Calculated properties

Calculations on monoclinic InTl₃Ba₄P₄ in Cm, #8 with hybrid DFT (HSE06) yield a theoretical band gap of 1.17 eV. With r²SCAN+D3(BJ), we obtain for orthorhombic Zn₂MgSSe₂ in Imm2, #44 a theoretical band gap of 2.36 eV. Calculations on MgScAlO4 in R3m with vdW-DF-cx yield a theoretical band gap of 4.26 eV. Calculations on tetragonal AuKSe₂ in P4/mbm, #127 (-3% equibiaxial strain in (100)) with DFT (r2SCAN) yield a theoretical band gap of 1.06 eV. Calculations on monoclinic Zn₂CdSe₃ in Cc, #9 with hybrid DFT (HSE06) yield a theoretical band gap of 1.97 eV. With hybrid DFT (HSE06), we obtain for HfZrC in Pmn21 a theoretical band gap of 0.00 eV. Calculations on KRb3In4Pb2Sn2 in I4mm with DFT (r2SCAN) yield a theoretical band gap of 0.00 eV. Calculations on TiMo2AlC2 in P63/mmc with r²SCAN-L yield a theoretical band gap of 0.00 eV.